First-principles data

- BaSb2Nb2O9 (I4/mmm): r2SCAN+D3(BJ) (remark: doubtful: two programs disagree under rev-vdW-DF2) c-axis length 23.79 Å